First-principles data

According to SCAN, ordered W₀.₅Mo₀.₅O₃ (space group Pmm2, #25) (remark: doubtful: it includes the strain energy of another functional's geometry) has an E_rel (reference: Pmma ordering, 67% unlike pairs) of -1.122 meV/atom.